Nb3Ru (P4/mmm) by r²SCAN → Im ε_inter at ħω = 3 eV 17, Im ε_inter at ħω = 5 eV 15
Ag3Te (Pm-3m) by r²SCAN → Im ε_inter at ħω = 3 eV 10, Im ε_inter at ħω = 5 eV 5.3
Ba₂NiSn₆ (P3̄m1) by r²SCAN → Im ε_inter at ħω = 0.5 eV 45, Im ε_inter at ħω = 0.75 eV 36, Im ε_inter at ħω = 1 eV 37, Im ε_inter at ħω = 1.25 eV 33, Im ε_inter at ħω = 1.5 eV 26, Im ε_inter at ħω = 2 eV 20
La3Ni3Sb4 (I-43d) by r²SCAN → Im ε_inter at ħω = 0.5 eV 62, Im ε_inter at ħω = 0.75 eV 21, Im ε_inter at ħω = 1 eV 14, Im ε_inter at ħω = 1.25 eV 11, Im ε_inter at ħω = 1.5 eV 8.0, Im ε_inter at ħω = 2 eV 13
YAu5 (Cm) by r²SCAN → Im ε_inter at ħω = 3 eV 9.4, Im ε_inter at ħω = 5 eV 6.0
ScPtGaAl (Cmc2₁) by r²SCAN → Im ε_inter at ħω = 3 eV 13, Im ε_inter at ħω = 5 eV 9.5
Hf₅Ga₆ (Cmmm) by r²SCAN → Im ε_inter at ħω = 3 eV 13, Im ε_inter at ħω = 5 eV 14
BaAg₅Al₇ (Imm2) by r²SCAN → Im ε_inter at ħω = 0.5 eV 57, Im ε_inter at ħω = 0.75 eV 50, Im ε_inter at ħω = 1 eV 50, Im ε_inter at ħω = 1.25 eV 39, Im ε_inter at ħω = 1.5 eV 37, Im ε_inter at ħω = 2 eV 29
YbVO₃ (P1̄) by r2SCAN+U → Im ε_inter at ħω = 3 eV 0.92, Im ε_inter at ħω = 5 eV 2.5
Ba₄MgAg (P4/mmm) by r²SCAN → Im ε_inter at ħω = 3 eV 6.1, Im ε_inter at ħω = 5 eV 2.4
La₂Rh₂CuGe₃ (Amm2) by r²SCAN → Im ε_inter at ħω = 3 eV 12, Im ε_inter at ħω = 5 eV 8.7
Pt₉ZnIn₂ (P4/mmm) by r²SCAN → Im ε_inter at ħω = 3 eV 14, Im ε_inter at ħω = 5 eV 6.8
Ba₂Pt₄AgSn₃ (P4̄m2) by r²SCAN → Im ε_inter at ħω = 3 eV 8.6, Im ε_inter at ħω = 5 eV 6.3
Mg₂Ag₂Au₃ (C2/m) by r²SCAN → Im ε_inter at ħω = 0.5 eV 105, Im ε_inter at ħω = 0.75 eV 68, Im ε_inter at ħω = 1 eV 37, Im ε_inter at ħω = 1.25 eV 24, Im ε_inter at ħω = 1.5 eV 14, Im ε_inter at ħω = 2 eV 6.7
Dy₂InGe₂ (P4/mbm) by r²SCAN → Im ε_inter at ħω = 3 eV 20, Im ε_inter at ħω = 5 eV 8.0
TaWB2 (Amm2) by r²SCAN → Im ε_inter at ħω = 3 eV 15, Im ε_inter at ħω = 5 eV 15
Pd2SnP (Pnma) by r²SCAN → Im ε_inter at ħω = 3 eV 11, Im ε_inter at ħω = 5 eV 7.2
BaP₅ (P2₁/m) by r2SCAN+rVV10 → Im ε_inter at ħω = 0.5 eV 6.0, Im ε_inter at ħω = 0.75 eV 5.1, Im ε_inter at ħω = 1 eV 1.6, Im ε_inter at ħω = 1.25 eV 1.1, Im ε_inter at ħω = 1.5 eV 2.9, Im ε_inter at ħω = 2 eV 3.6
YSc₂NiCu₂Al₃ (Amm2) by r²SCAN → Im ε_inter at ħω = 0.5 eV 69, Im ε_inter at ħω = 0.75 eV 33, Im ε_inter at ħω = 1 eV 25, Im ε_inter at ħω = 1.25 eV 18, Im ε_inter at ħω = 1.5 eV 18, Im ε_inter at ħω = 2 eV 17
Ca2Rh12Si7 (P-6) by r²SCAN → Im ε_inter at ħω = 3 eV 13, Im ε_inter at ħω = 5 eV 6.2
TaO (Pm3̄m) by r²SCAN → Im ε_inter at ħω = 0.5 eV 7.9, Im ε_inter at ħω = 0.75 eV 15, Im ε_inter at ħω = 1 eV 28, Im ε_inter at ħω = 1.25 eV 18, Im ε_inter at ħω = 1.5 eV 13, Im ε_inter at ħω = 2 eV 18
NbMoSi (Pnma) by r²SCAN → Im ε_inter at ħω = 0.5 eV 87, Im ε_inter at ħω = 0.75 eV 52, Im ε_inter at ħω = 1 eV 36, Im ε_inter at ħω = 1.25 eV 27, Im ε_inter at ħω = 1.5 eV 27, Im ε_inter at ħω = 2 eV 23
AgAuGa₄ (P4/mmm) by r²SCAN → Im ε_inter at ħω = 0.5 eV 52, Im ε_inter at ħω = 0.75 eV 30, Im ε_inter at ħω = 1 eV 24, Im ε_inter at ħω = 1.25 eV 23, Im ε_inter at ħω = 1.5 eV 20, Im ε_inter at ħω = 2 eV 36
Mg₄NiZn₃ (P4/mmm) by r²SCAN → Im ε_inter at ħω = 0.5 eV 115, Im ε_inter at ħω = 0.75 eV 109, Im ε_inter at ħω = 1 eV 48, Im ε_inter at ħω = 1.25 eV 43, Im ε_inter at ħω = 1.5 eV 31, Im ε_inter at ħω = 2 eV 17
V₂FeB₂ (Immm) by r²SCAN → Im ε_inter at ħω = 0.5 eV 65, Im ε_inter at ħω = 0.75 eV 50, Im ε_inter at ħω = 1 eV 44, Im ε_inter at ħω = 1.25 eV 33, Im ε_inter at ħω = 1.5 eV 30, Im ε_inter at ħω = 2 eV 22
Au2MnAl (Fm-3m) by r²SCAN → Im ε_inter at ħω = 0.5 eV 21, Im ε_inter at ħω = 0.75 eV 22, Im ε_inter at ħω = 1 eV 22, Im ε_inter at ħω = 1.25 eV 19, Im ε_inter at ħω = 1.5 eV 8.6, Im ε_inter at ħω = 2 eV 8.8
BaMg₂Ir₂ (I4/mmm) by r²SCAN → Im ε_inter at ħω = 3 eV 17, Im ε_inter at ħω = 5 eV 4.8
Pt₅Al₂Ge (Pbam) by r²SCAN → Im ε_inter at ħω = 3 eV 14, Im ε_inter at ħω = 5 eV 7.7
Cu₅AgAu₄ (P4/mmm) by r²SCAN → Im ε_inter at ħω = 0.5 eV 26, Im ε_inter at ħω = 0.75 eV 11, Im ε_inter at ħω = 1 eV 4.3, Im ε_inter at ħω = 1.25 eV 2.4, Im ε_inter at ħω = 1.5 eV 1.6, Im ε_inter at ħω = 2 eV 6.2
Y₃Mg₃RhCuAu (P6̄) by r²SCAN → Im ε_inter at ħω = 0.5 eV 81, Im ε_inter at ħω = 0.75 eV 62, Im ε_inter at ħω = 1 eV 38, Im ε_inter at ħω = 1.25 eV 21, Im ε_inter at ħω = 1.5 eV 24, Im ε_inter at ħω = 2 eV 18
ordered Sr₀.₅Ca₀.₅ZnIn (P3̄m1) by r²SCAN → Im ε_inter at ħω = 3 eV 11, Im ε_inter at ħω = 5 eV 3.7
BaIn₂Ga (Amm2) by r²SCAN → Im ε_inter at ħω = 3 eV 12, Im ε_inter at ħω = 5 eV 3.7